Computed values

| Crystal | Symmetry | Theory | Result |
|---|---|---|---|
| Ag1 Cu1 Pt2 | #160 | r²SCAN | unscreened intraband plasma energy 6.95 eV; lowest unscreened intraband plasma energy over electric-field directions 4.89 eV; lowest-energy plasmon 23.27 eV; plasmonic FOM (−Re ε/Im ε) at 633 nm 0.57; solar absorptance of an opaque sample 30 %; VLT (10 nm film) 27 % |
| Au1 Cs5 I4 | #87 | HSE | calculated direct band gap 4.14 eV; calculated SOC-corrected band gap 4.02 eV; calculated SOC-corrected minimum direct gap 4.04 eV |
| Fe1 Pd12 Sc3 | #123 | r²SCAN | N_3d(E_F) of Sc in states/(eV·Sc atom) 0.35; N_3d(E_F) of Fe in states/(eV·Fe atom) 0.41; N_4d(E_F) of Pd in states/(eV·Pd atom) 0.45 |
| RbGaPaBr6 | P-31c | r²SCAN+rVV10 | formation energy per atom -1.50 eV/atom |